Computed values

| formula | symmetry | case | functional | remark | result |
|---|---|---|---|---|---|
| CuZr | Cm | -4.5% uniaxial strain along [001], other dimensions held | SevenNet-l3i5 (machine-learned potential) | - | E_strained − E_unstrained 16.75 meV per atom; uniaxial tensile stress (negative in compression) -7.166 GPa |
| La₄PSbAs₂ | Cmmm | -0.75% biaxial strain in the (001) plane | CHGNet 0.3.0 (machine-learned potential) | - | E_strained − E_unstrained 0.607 meV per atom; average in-plane stress (tensile positive) -0.448 GPa |
| MgCdZn4O6 | P3 | +1.5% biaxial strain in the (0001) plane | PBEsol | - | E_strained − E_unstrained 2.973 meV per atom; average in-plane stress (tensile positive) 2.638 GPa |
| SnPb₄Se₅ | R-3m | +2.4% uniaxial strain along [1-100] | PET-MAD-S 1.6 (machine-learned potential) | - | E_strained − E_unstrained 2.084 meV per atom; uniaxial tensile stress (negative in compression) 1.006 GPa |
| Sn | Cmcm | -3% biaxial strain in the (001) plane | HSE06 | - | E_strained − E_unstrained 20.13 meV per atom; average in-plane stress (tensile positive) -2.928 GPa |
| Li3NbS2Se2 | Cmm2 | +1.6% biaxial strain in the (100) plane, other dimensions held | PBEsol | - | E_strained − E_unstrained 0.828 meV per atom; average in-plane stress (tensile positive) 0.390 GPa |
| Fe₂B | I4/mcm | +2.4% biaxial strain in the (001) plane | SevenNet-0 (machine-learned potential) | - | E_strained − E_unstrained 12.65 meV per atom; average in-plane stress (tensile positive) 8.900 GPa |
| AgCuBi | I4/mmm | +2.4% uniaxial strain along [100] | PET-MAD-S 1.6 (machine-learned potential) | - | E_strained − E_unstrained 2.392 meV per atom; uniaxial tensile stress (negative in compression) 1.582 GPa |
| YCu₄Al₂ | I4/mmm | -3.6% biaxial strain in the (001) plane, other dimensions held | PET-MAD-S 1.6 (machine-learned potential) | - | E_strained − E_unstrained 38.64 meV per atom; average in-plane stress (tensile positive) -12.80 GPa |
| Pt₇In₃ | C2/m | -0.8% uniaxial strain along [010] | SevenNet-0 (machine-learned potential) | - | E_strained − E_unstrained 0.193 meV per atom; uniaxial tensile stress (negative in compression) -0.469 GPa |
| Ba₃SSe₂ | P-3m1 | +2% biaxial strain in the (11-20) plane | r²SCAN | - | E_strained − E_unstrained 6.270 meV per atom; average in-plane stress (tensile positive) 1.462 GPa |
| Al₈PAs₅Sb₂ | R3m | -0.5% biaxial strain in the (11-20) plane | PBEsol | - | E_strained − E_unstrained 0.554 meV per atom; average in-plane stress (tensile positive) -0.698 GPa |
| NbAs | I4₁md | +1.5% shear strain between [100] and [001] | MACE-MPA-0 (machine-learned potential) | - | E_strained − E_unstrained 1.146 meV per atom; shearing stress (τ) 1.402 GPa |
| CaTi2O4-type MgAl₂O₄ | - | +2.4% biaxial strain in the (001) plane | PBEsol | - | E_strained − E_unstrained 13.03 meV per atom; average in-plane stress (tensile positive) 9.758 GPa |
| Ba₆SiGeO₂ | I-42m | +1.5% uniaxial strain along [110] | PET-OMat-S (machine-learned potential) | - | E_strained − E_unstrained 1.089 meV per atom; uniaxial tensile stress (negative in compression) 0.719 GPa |
| Al₂Ga₃N₃As₂ | C2 | +3% biaxial strain in the (001) plane, other dimensions held | PBEsol | - | E_strained − E_unstrained 22.74 meV per atom; average in-plane stress (tensile positive) 7.850 GPa |
| trigonal K₂GeF₆ | - | -1.2% biaxial strain in the (0001) plane | MACE-MPA-0 (machine-learned potential) | - | E_strained − E_unstrained 0.843 meV per atom; average in-plane stress (tensile positive) -0.772 GPa |
| AlNbO₄ | P2₁2₁2 | +1% biaxial strain in the (100) plane, other dimensions held | optPBE-vdW | - | E_strained − E_unstrained 2.737 meV per atom; average in-plane stress (tensile positive) 4.609 GPa |
| Tl2O | R-3m | +0.75% uniaxial strain along [11-20] | LDA | - | E_strained − E_unstrained 0.146 meV per atom; uniaxial tensile stress (negative in compression) 0.296 GPa |
| δ-Pd₂Al₃ | - | +1.12% shear strain between [0001] and [11-20] | EAM (force field) | - | E_strained − E_unstrained -0.101 meV per atom; shearing stress (τ) -0.160 GPa |
| rhombohedral Cr₂Se₃ | - | -3% biaxial strain in the (0001) plane, other dimensions held | SevenNet-l3i5 (machine-learned potential) | - | E_strained − E_unstrained 17.47 meV per atom; average in-plane stress (tensile positive) -4.683 GPa |
| CaRh₃Ge₂ | P6/mmm | -3% uniaxial strain along [0001] | HSE06 | doubtful | E_strained − E_unstrained 9.634 meV per atom |
| MgHg₃Se₄ | Pc | +1% uniaxial strain along [001] | r²SCAN | - | E_strained − E_unstrained 0.369 meV per atom; uniaxial tensile stress (negative in compression) 0.426 GPa |
| Y₂Co₆Al₃B | P-6m2 | -3% uniaxial strain along [0001] | MACE-MPA-0 (machine-learned potential) | - | E_strained − E_unstrained 6.213 meV per atom; uniaxial tensile stress (negative in compression) -4.706 GPa |
| A15 V₃Au | - | +0.5% uniaxial strain along [001] | CHGNet 0.3.0 (machine-learned potential) | - | E_strained − E_unstrained 0.104 meV per atom; uniaxial tensile stress (negative in compression) 0.562 GPa |
| CaSbO3 | R-3 | +4.5% shear strain between [11-20] and [0001] | vdW-DF2 | - | E_strained − E_unstrained 4.174 meV per atom; shearing stress (τ) 1.905 GPa |
| Hf₂ZrSn₂Se₁₀ | P-3m1 | +2% biaxial strain in the (0001) plane, other dimensions held | rev-vdW-DF2 | - | E_strained − E_unstrained 7.984 meV per atom; average in-plane stress (tensile positive) 2.455 GPa |
| V₂CoIrSi₂ | P-4m2 | +1% uniaxial strain along [110] | r²SCAN | - | E_strained − E_unstrained 0.908 meV per atom; uniaxial tensile stress (negative in compression) 2.076 GPa |
| Nb₅Se₄ | I4/m | -1.5% uniaxial strain along [100] | PET-OMAD-S (machine-learned potential) | - | E_strained − E_unstrained 1.320 meV per atom; uniaxial tensile stress (negative in compression) -1.512 GPa |
| C₆Cl₄O₂ | P2₁/c | +1.5% biaxial strain in the (001) plane, other dimensions held | rVV10 | - | E_strained − E_unstrained 0.679 meV per atom; average in-plane stress (tensile positive) 0.415 GPa |
| C₂H₁₀N₂O₅ | P2₁2₁2 | +1.6% biaxial strain in the (100) plane | SevenNet-0+D3(BJ) (machine-learned potential) | - | E_strained − E_unstrained 0.764 meV per atom; average in-plane stress (tensile positive) 0.927 GPa |
| TaPt₆Sn | P4/mmm | -1.5% biaxial strain in the (001) plane | PET-OMat-S (machine-learned potential) | - | E_strained − E_unstrained 6.713 meV per atom; average in-plane stress (tensile positive) -4.515 GPa |